First-principles data

| Crystal | Symmetry | Case | Theory | Remark | Result |
|---|---|---|---|---|---|
| gaseous tBuBr | - | name: tert-butyl bromide | binary-encounter-Bethe (BEB) theory on G0W0 levels//ωB97X-D3(BJ) | not checked against measurements | electron-impact ionization rate coefficient (Maxwellian electrons, kT = 2 eV) 3.8e-16 m³/s; electron-impact ionization rate coefficient (Maxwellian electrons, kT = 3 eV) 3.3e-15 m³/s; electron-impact ionization rate coefficient (Maxwellian electrons, kT = 5 eV) 2.2e-14 m³/s; electron-impact ionization rate coefficient (Maxwellian electrons, kT = 10 eV) 1.1e-13 m³/s |
| non-crystalline In-Ga oxide of metal composition In:Ga = 1:1 | - | In atom (neighbours O at 2.12, 2.13, 2.15, 2.29, 2.29 and 2.31 Å; nearest metal Ga at 2.96 Å), quenched structure 8, no defects | HSE06 ΔSCF on r²SCAN geometries | not checked against measurements; a learned potential made the glass | core-level In 3d binding-energy shift (relative to its element's mean in the defect-free film) 0.11 eV |
| non-crystalline Ga-Zn oxide of metal composition Ga:Zn = 1:1 | - | O atom (of a hydroxyl; neighbours Ga at 1.83 Å (which has 4 O), Zn at 1.95 Å (4 O); H at 0.996 Å; 1.0 Å from the defect) at interstitial H (charge -1; as a hydroxyl; nearest metals Ga at 2.4 Å, Zn at 2.5 Å, Zn at 2.5 Å, Ga at 2.8 Å and Ga at 3.0 Å) | DFT-r2SCAN | such values missed their lab check; a learned potential made the glass; metals trap two of the electrons | quadrupole coupling C_Q of ¹⁷O 6.38 MHz; field-gradient asymmetry η 0.48 |
| zinc-blende SiGe | - | V$_\text{Ge}$–O$_\text{i}$, an ordered alloy, charge 0, C2v symmetry, local vibrational mode: the 3rd highest of 5, mostly of atoms other than the defect's O | PBEsol at r²SCAN's lattice | - | harmonic wavenumber (64-site cell, one k-point) 411 cm-1 |
| initially bare CoSi2(111), ending in a Si-Co-Si trilayer, after adsorbing 0.9 N per nm² | - | reaction 1/2 N2(g) → N(surface), 1.10 nm² cell | rev-vdW-DF2//r²SCAN+rVV10 | not checked against measurements; a rebuilt layer, which a real surface needn't reach; r2SCAN+rVV10's magnetism here may be an artefact | mean reaction energy (from zero up to this coverage) -0.03 eV |
| near-interface C_Si in SiO$_2$/4H-SiC (polar faces) | - | depth 1.3 Å in a-SiO$_2$ from interface 2 with the C face (000$\bar{1}$) of 4H-SiC, site with 4 O neighbours | HISS | one site in one model; the same calculation in HSE06 missed its lab check | transition level above valence band of 4H-SiC (+2/0) 0.23 eV |
| Ir(EtCp)(cod) adsorbed on Ir(211) precovered with 7.7 NH per nm² | - | 1.82 nm² cell, cod: 1,5-cyclooctadiene | r²SCAN+rVV10//rev-vdW-DF2 | the same calculation in rev-vdW-DF2 missed its lab check on clean surfaces; an adsorbed state may be short-lived | adsorption energy (negative if bound) -1.34 eV |
| gas-phase reaction Ta(NH$_2$)$_3$Cl$_2$ + NH$_3$ → Ta(NH$_2$)$_4$Cl + HCl | - | - | PW6B95-D3(BJ)//ωB97X-D3(BJ) | the same calculation in ωB97M-V missed its lab check on activation energies; the saddle lies below the separated products | activation enthalpy at 298 K (from separated reactants, singlet path) 44.0 kJ/mol |
| dissociation of SiFN(CH$_3$)$_2$* into SiN(CH$_3$)$_2$* and F* on the Si-terminated HfSi(210) surface (lattice parameters b < c < a) | - | - | optB88-vdW//rev-vdW-DF2 | not checked against measurements | reaction energy (each species adsorbed separately) -0.18 eV |
| Si on Hf's site near the interface of monoclinic HfO2(001) on amorphous SiO2 | - | 3.9 Å into the monoclinic HfO2 from interface 1, at a site bonded to 7 O, Fermi level at the VBM of monoclinic HfO2, against Si and hcp Hf | DFT-r2SCAN | one site in one model; includes a wider rearrangement of the stack; not checked against measurements | formation energy (charge +2) 2.67 eV; formation energy (charge +1) 3.44 eV |
| dissociation of adsorbed MoO(OH)Br$_2$ into MoO$_2$Br$_2$* and H* on Si-terminated Mo$_5$Si$_3$(110) | - | - | harmonic transition-state theory on rev-vdW-DF2 | this method missed its lab check on barriers; the barrier may be too low, as DFT didn't follow the whole path | log10 of the forward rate constant in s⁻¹ (200 °C) 0.5; log10 of the forward rate constant in s⁻¹ (300 °C) 2.7; log10 of the forward rate constant in s⁻¹ (400 °C) 4.2; log10 of the backward rate constant in s⁻¹ (300 °C, per site at unit coverages) 3.4 |
| interstitial Rh in amorphous MgSiO$_3$ | - | charge: 0, configurational average over supercells | HSE06 on r²SCAN geometries | not checked against measurements; a learned potential made the glass | barrier to migrate 10 Å from its lowest site 1.85 eV |
| gallium phosphide | - | He$_\text{i}$ center, in the most stable geometry along its diffusion pathway | DFT-r2SCAN | not checked against measurements | isotropic principal value of the elastic dipole (positive if it expands the crystal) (charge 0) 2.4 eV |
| ruthenium aluminide | Pm$\bar{3}$m | vacancy-mediated Sc diffusion, starting pair Sc_Ru–V_Ru, lowest pair with Sc at Al's site, elemental or spontaneous-vacancy rich limits, no competing compounds | PBEsol on r²SCAN geometries | the same calculation in r2SCAN missed its lab check; an upper bound; diffusion in real samples may be far faster | activation energy of diffusion with equilibrium vacancies (Ru-rich) 3.90 eV; activation energy of diffusion with equilibrium vacancies (Al-rich) 2.64 eV |
| gas-phase reaction RuI3 + SiH4 → RuHI2 + SiH3I | - | - | CCSD(T)//PBE0-D3(BJ) | not checked against measurements; the program warned about an electronic state | reaction enthalpy at 298 K 2.8 kJ/mol |
| reaction Co(CH3CH(CH2)NC(CH3)NCH(CH3)CH3)* → Co* + CH3CH(CH2)NC(CH3)NCH(CH3)CH3* on Co/Si-terminated CoSi(100) precovered with 15.4 Si per nm² | - | periodic surface cell of 1.56 square nanometres | harmonic transition-state theory on optB88-vdW//rev-vdW-DF2 | the same calculation in rev-vdW-DF2 missed its lab check on clean surfaces' barriers; the surface itself rearranges; the layer rearranges into a higher form than its reference, and a lower one may exist; the layer is metastable | log10 of the forward rate constant in s⁻¹ (200 °C) 0.4; log10 of the forward rate constant in s⁻¹ (300 °C) 2.6; log10 of the forward rate constant in s⁻¹ (400 °C) 4.1 |
| rutile tin dioxide | P4$_2$/mnm | Sb$_\text{Sn}$–Zn$_\text{Sn}$, most stable geometry for each charge state | DD-r²SCAN | not checked against measurements | relaxation volume (charge +1, Fermi level at the valence band top) -0.5 Å³; relaxation volume (charge +1, Fermi level at the conduction band bottom) 8.1 Å³ |
| amorphous In-Ga-Zn oxide (In:Ga:Zn = 4:1:1) | - | H atom (neighbours Ga at 1.79 Å (which has 4 O), In at 1.84 Å (5 O); nearest O at 2.47 and 2.49 Å) at an O vacancy with one H 4.2 Å away (charge 0; as H on metal; the missing O was bonded to 1 In and 2 Ga; the metals nearest to the vacant site are In at 1.9 Å, Zn at 2.0 Å, In at 2.4 Å, In at 2.5 Å and Ga at 3.4 Å) | DFT-r2SCAN | not checked against measurements; a learned potential made the glass; the structure isn't a minimum in HSE06; this form is never the stable one in HSE06 | isotropic ¹H hyperfine coupling 9.1 MHz; principal ¹H hyperfine value (smallest in size) 8.3 MHz; principal ¹H hyperfine value (middle in size) 8.6 MHz; principal ¹H hyperfine value (largest in size) 10.4 MHz |
| gas-phase ligand exchange Ir(acac)(cod) + AlCl3 → Ir(cod)Cl + Al(acac)Cl2 | - | acac: acetylacetonate, cod: 1,5-cyclooctadiene | ωB97X-D3(BJ) | - | Ir-Cl distance (new bond in the first product) 2.29 Å; Ir-Cl Mayer bond order (new bond in the first product) 0.84; Hirshfeld charge on the Ir in the first product 0.24 e; Al-O distance (new bond in the second product) 1.80 Å; Al-O Mayer bond order (new bond in the second product) 1.56; Hirshfeld charge on the Al in the second product 0.47 e |
| elementary step Ni(CO)$_3$* + * → Ni(CO)$_2$* + CO* on Al-terminated Ni$_2$Al$_3$(10$\bar{1}$1) | - | - | harmonic transition-state theory on rev-vdW-DF2 | this method missed its lab check on barriers; a bond is so stretched that an adsorbate may be little more than its pieces | log10 of the forward rate constant in s⁻¹ (200 °C) 10.2; log10 of the forward rate constant in s⁻¹ (300 °C) 10.6; log10 of the forward rate constant in s⁻¹ (400 °C) 11.0 |
| near-interface V_S–H defect in an a-SiO$_2$/ML MoS$_2$ stack | - | located in the single layer of MoS$_2$, 1.5 Å off interface #1 | HSE06+D3(BJ) | one site in one model; this method missed its lab check | isotropic Mo-95 hyperfine coupling of the atom with the most spin (charge state -2) 60.4 MHz |
| Re-substituted 2H-MoS$_2$ (P63/mmc, 3.12% of Mo replaced, N_Re = 5.8×10²⁰ cm⁻³) | - | layered bulk, neutral dopants in a periodic supercell, undoped r2SCAN+rVV10 lattice parameters, without SOC | TASK on r²SCAN+rVV10 geometries | not checked against measurements | number of free electrons per dopant 1 |
| MgO | Fm-3m | Al on Mg's site next to Li on Mg's site, charge 0, atom: O with 1 Al at 1.93 Å, 4 Mg at 2.06 to 2.22 Å and 1 Li at 2.18 Å, 1.9 Å from the defect | HSE06 ΔSCF on r²SCAN geometries | such values missed their lab check | core-level O 1s binding-energy shift (relative to the perfect crystal) 0.08 eV |
| (110) facet of α-PdCl$_2$ | - | reaction Pd* + 2 Cl* + 2 HI(g) → Pd vacancy + PdI2(g) + 2 HCl(g) at a top Pd atom (originally bonded to 4 Cl), in-plane supercell area: 1.55 nm2 | HSE06-D3(BJ)//r²SCAN+rVV10 | r2SCAN+rVV10 missed its lab check on which materials etch; another spin state is close in energy | overall reaction energy per atom removed 4.16 eV |
| decomposition of surface-bound SiHCl$_3$ to surface-bound SiCl$_3$ and H on Si-terminated IrSi(011) (b < a < c) bearing an F precoverage of 5.1 per nm² | - | periodic surface cell of 1.57 square nanometres | optB88-vdW//rev-vdW-DF2 | the same calculation in rev-vdW-DF2 missed its lab check on clean surfaces' barriers | activation barrier from the adsorbed reactant 0.40 eV; energy of the transition state less that on the clean surface, both relative to the gas 0.26 eV |
| an O vacancy with 2 N in place of 2 O beside it near the interface of amorphous SiO2 on amorphous InGaZnO4 (model 2) | - | 3.2 Å into the amorphous InGaZnO4 from interface 1 | DFT-HSE06 | one site in one model; involves a charge at which two N have bonded as N2 or its anion; the defect moves or rebonds away from this site | net spin moment (charge state +5) 1 μB; largest Hirshfeld spin of one atom, on N (charge state +5) 0.42 μB |
| H/Ge(110) at a coverage of one H on every top-layer Ge atom | - | etch step (*Ge)(*GeH)2Ge(OCH3) + H2O(g) → (*Ge)(*GeH)Ge(OCH3)(OH) + *GeH2 (H2O breaking the Ge-Ge chain bond), lateral cell size: 1.36 nm² | HSE06-D3(BJ)//r²SCAN+rVV10 with a ωB97M-V cluster correction | not checked against measurements | adsorption energy before reaction (negative if bound) -0.25 eV; reaction energy (from the separated reactants to the product) 0.89 eV |
| second transition state for cleavage of the Si-N bond in the silicon nitride cluster model Si(NH$_2$)$_2$(OH)-NHSiH$_3$ by aqueous HF$_2$⁻ | - | no further explicit waters, etchant at 1 mol/L, associative path; at this point: H transfer | ωB97M-V/SMD//B3LYP-D4 | - | Si-N Wiberg bond order (bond to the leaving group) 0.66; intrinsic atomic orbital charge on the central Si 1.76 e; intrinsic atomic orbital charge on the leaving N -1.19 e |
| β-gallium oxide | - | Be$_\text{Ga}$–In$_\text{Ga}$, charge +1, spin 1, on the Ga site with 4 O at a mean 1.84 Å and the Ga site with 6 O at a mean 2.00 Å, about C1 symmetry, nucleus: O with 1 Be at 1.76 Å, 1 Ga at 2.16 Å and 1 In at 2.26 Å, with the most spin | DFT-HSE06 | - | isotropic ¹⁷O hyperfine coupling a -28.1 MHz; axial ¹⁷O hyperfine coupling b (A∥ = a + 2b) -64.9 MHz; quadrupole coupling eQVzz/h of ¹⁷O -14.0 MHz; field-gradient asymmetry η 0.21; net spin on the atom (in its Voronoi cell) 0.916 electrons; net s spin on the atom (in its PAW sphere) 0.014 electrons |
| clean InP(110) | - | neutral Si atom on P's site, 1.47 nm² cell | rev-vdW-DF2//r²SCAN+rVV10 | r2SCAN+rVV10 missed its lab check | segregation energy from the sixth atomic layer to the top atomic layer (negative if favourable) -0.19 eV; segregation energy from the sixth atomic layer to the second atomic layer (negative if favourable) -0.08 eV; segregation energy from the sixth atomic layer to the third atomic layer (negative if favourable) -0.01 eV; segregation energy from the sixth atomic layer to the fourth atomic layer (negative if favourable) -0.03 eV |
| α-cristobalite SiO$_2$(101) with a single-silanol density of 4.9 nm⁻² | - | reaction O-W(NtBu)2(NMe2)* + H2 → O-WH(NtBu)2* + HNMe2 (co-reactant's ligand exchange; following O-H* + W(NtBu)2(NMe2)2 → O-W(NtBu)2(NMe2)* + HNMe2; the grafted W is bonded to one O of the surface), computational cell spanning 1.63 nm^2 | r²SCAN+rVV10 | - | highest occupied level of the slab (before the step, relative to vacuum) -5.58 eV; lowest unoccupied level of the slab (before the step, relative to vacuum) -1.39 eV; change in the cell's outward dipole (at the transition state, from the surface before the step) 0.10 e Å |
| ZrF$_4$(100) in the β phase | - | ligand transfer F* + SiBr4 → Br* + SiFBr3, which hands Br to a top Zr atom (originally bonded to 6 F), in-plane supercell area: 1.54 nm2 | transition-state theory on RPBE//r²SCAN+rVV10 | r2SCAN+rVV10 missed its lab check on barriers | log10 of the rate of crossing the barrier in s⁻¹ (from the gas at 1 Torr, per free site, 150 °C) -23.6; log10 of the rate of crossing the barrier in s⁻¹ (from the gas at 1 Torr, per free site, 250 °C) -19.2; log10 of the rate of crossing the barrier in s⁻¹ (from the gas at 1 Torr, per free site, 350 °C) -16.1 |